Within PBE+SOC, a (101) film of RuNi (about 8 Å thick ({111} on the underlying cubic axes), with Ag for the outermost Ni) is found to have a density of states within about 0.2 eV of the Fermi energy of 1.381 states/eV per atom. Within HSE06, a (010)-oriented slab of O5 V2 (roughly 12 angstroms thick) is found to have an electron affinity (EA) of 5.06 eV. The (001) surface of NaBiSe2 (Fd-3m) (15.1 Å film) was studied in PBE, where its valence band maximum below the vacuum level equals 4.87 eV. Au1 Cu2 Sn1 (Ama2, no. 40) was studied in PBEsol, where its calculated band gap equals 0.00 eV. The (11-20) facet of ordered Sc0.5Ga0.5N (R-3m, no. 166) (9.3 Å thick film) was studied in PBEsol, where its surface energy γ equals 2.26 J m⁻². Within PBEsol, the neutral N vacancy (VN) in ε-Ti2N (N-rich environment, 24 atoms per supercell) is found to have a defect formation enthalpy ΔHf of 4.79 eV. Within PBE, ordered Sr0.5Ca0.5NbO3 (P4mm, no. 99) is found to have a density of states within about 0.4 eV of the Fermi energy of 0.254 states/eV per atom. A (10-10)-oriented slab of Pd (thickness ≈ 9 Å, Cu substituted for the outermost Pd) was studied in LDA, where its vacuum work function equals 5.08 eV. Within PBE, a N dopant on an O site (NO) in Ba2 O6 Pb1 Ti1 (Fm-3m, no. 225) (doped with 16.7% nitrogen) is found to have a calculated ε(lowest unoccupied) − ε(highest occupied) of 0.000 eV. An As dopant on a P site (AsP) in Mo1 P1 (P3m1, no. 156) (-0.8% biaxial strain in the (0001) plane, 1/18 doping) was studied in PET-MAD-S 1.6 (machine-learned potential), where its substitutional energy equals 0.97 eV. Within PBE, a Co dopant on a Ni site (CoNi) in Bi2 Ni1 Pt1 Y2 (R3m, no. 160) (substituted fraction x = 1/4) is found to have a cell parameter a of 4.680 Å, a c of 23.00 Å, an average of the 8 shortest interatomic distances from the doping site of 2.814 Å and a relative change in mean atomic volume of -0.132 %. The neutral Co vacancy (VCo) in Co3 Ir1 Si4 (R3, no. 146) (simulation box of 32 atoms) was studied in PBEsol, where its average outward displacement of the defect's nearest neighbors equals -0.029 Å and its maximum host-atom displacement equals 0.100 Å. Within SCAN, Co4 Mn1 Ni3 (P-4m2, no. 115) is found to have a density of states within about 0.4 eV of the Fermi energy of 0.701 states/eV per atom, a spin polarization near the Fermi level of -54.50 % and a largest single-site spin moment (m_max) of 3.494 Bohr magnetons. Within optB88-vdW, the (001) facet of baddeleyite-type HfO2 (7.8 Å thick film) is found to have a surface energy γ of 1.87 J m⁻². Within PBEsol, the (101) surface of rutile GeO2 (P42/mnm) (4.8 Å film) is found to have a valence band maximum below the vacuum level of 8.25 eV. Within HSE06@PBE, a two-dimensional structure of Bi1 Sb1 Te3 (R3m, no. 160) (N = 3 layers) is found to have a calculated band gap of 0.56 eV. The (100) facet of Cu1 O2 Sn1 (P4/nmm, no. 129) (3.8 Å thick film) was studied in PBEsol, where its density of states within about 0.2 eV of the Fermi energy equals 0.217 states/eV per atom. Within rev-vdW-DF2, a two-dimensional structure of 4Hb-TaSe2 (N = 4 layers) (remark: doubtful) is found to have a vacuum work function of 5.61 eV. Within LDA, the (100) facet of rutile VO2 (11.3 Å thick film) (remark: doubtful) is found to have a shortest interatomic distance of 1.714 Å. The (11-20) facet of ordered WGe0.5Si0.5 (P-6m2, no. 187) (7.8 Å thick film) was studied in PET-OMat-S (machine-learned potential), where its surface energy γ equals 2.02 J m⁻². The (11-20) facet of ordered AlP0.5As0.5 (P3m1, no. 156) (11.9 Å thick film) was studied in PBEsol, where its electron affinity (EA) equals 3.96 eV. Within r2SCAN, Nb1 O8 Ta2 Ti1 (Imm2, no. 44) (remark: doubtful) is found to have a magnetization M of 0.16 Bohr magnetons per atom. The (11-20) facet of As1 I1 Mg2 (P3m1, no. 156) (4.1 Å thick film) was studied in LDA (remark: doubtful: it includes the strain energy of another functional's geometry), where its surface energy γ equals 0.47 J m⁻². Within LDA, C3 Fe8 Sn1 Ti4 (Pm-3m, no. 221) is found to have a ΔEf of 0.24 eV/atom.